Sc2SiSe [Cmcm, No. 63], (010) face, 10.4 Å film by r2SCAN+SOC → specific surface energy 0.3 J m-2
Ru2Co3 intermetallic, (001) film, about 13 Å thick ({110} on the underlying cubic axes) by v2-sregTM (remark: doubtful) → work function 4.6 eV
MnFe5Co6 [Immm], neutral Mn-on-Co antisite (next to 6 Fe and 2 Mn), 24-atom cell by hybrid DFT (HSE06) → density of states within about 0.4 eV of the Fermi energy 0.182 states/eV per atom, spin polarization near E_F 33.71 %, total spin magnetic moment of the cell 61.98 μ_B, largest atomic spin magnetic moment 3.916 μ_B
indium gallium arsenide (InGa2As3) [Pmm2, No. 25], neutral vacant gallium site (Va_Ga) (site 2 of 3), 24-atom cell, from the pure elements by DFT (PBEsol) (remark: doubtful) → formation energy E_f 2.9 eV